compound & space group & system & method & remark & result \\
\hline
Mg2OsH6 & Fm-3m & +2% biaxial strain in the (111) plane, other dimensions held & DFT-PBE & - & calculated direct band gap 3.297 eV \\
WMoS2Se2 & P3m1 & -1.2% biaxial strain in the (0001) plane & GFN1-xTB (tight binding) & doubtful: it relaxed to a cell whose proportions differ from the given one's by over 8% & average volume per atom 18 Å³ per atom \\
K2BiNbO6 & Pmm2 & - & DFT-PBEsol & - & average volume per atom 14 Å³ per atom \\
Mn2AsCl & P-6m2 & - & DFT-PBE & - & unit-cell edge length a 3.735 Å; lattice parameter c 6.407 Å; density 4.725 g cm⁻³; mean nearest-neighbor separation 2.619 Å \\
BiVTe4 & P-6m2 & - & DFT (LDA) & - & net magnetization 0.1 μ_B/atom \\
hexagonal BaVSe3 & - & - & DFT-PBE & - & net magnetization 0.2 μ_B/atom \\
Co2AgCu2 & C2/m & - & EAM (force field) & - & average volume per atom 13 Å³ per atom \\
zinc-blende GaN & F-43m & biaxially strained by +1.2% in the (001) plane & CHGNet 0.3.0 (machine-learned potential) & - & E(ε) − E(0) 1.902 meV atom⁻¹; mean biaxial stress (tension positive) 1.851 GPa \\
Hf5ZrN6 & P4/mmm & - & DFT-PBEsol & - & ΔHf -2.0 eV per atom \\
HfZr3S2Se6 & Pm & -1.5% uniaxial strain parallel to [010] & DFT (LDA) & doubtful: the gap is so narrow that the bands may be crossed or inverted & calculated direct band gap 0.081 eV \\
ZrNb3 & Cmmm & -2.4% biaxial strain in the (001) plane & DFT-PBE & - & electronic DOS in a window of about ±0.2 eV centered on the Fermi energy 1.536 states/eV per atom; Fermi-surface average of vF 3.588 10⁵ m/s \\
RuNi3Si4 & R3 & - & DFT-PBEsol & - & density 7.023 g cm⁻³; mean nearest-neighbor separation 2.359 Å; unit-cell edge length a 6.356 Å; lattice parameter c 7.898 Å; ⟨d⟩ from the Ru site to its 7 NNs 2.442 Å \\
Ba2TiSnO6 & P4/mmm & -0.5% biaxial strain in the (001) plane & DFT (LDA) & - & average volume per atom 13 Å³ per atom \\
TiCo4Al & F-43m & - & MACE-MPA-0 (machine-learned potential) & - & frequency of the lowest Γ-point optical mode (negative values denote imaginary frequencies) 46.79 cm⁻¹ \\
Li2V3GaO8 & P2/c & - & PBE+U & - & ΔHf -2.4 eV per atom \\
BaSrTi2O6 & Amm2 & - & DFT (LDA) & without LO-TO splitting & ω_max(Γ) 743 cm⁻¹ \\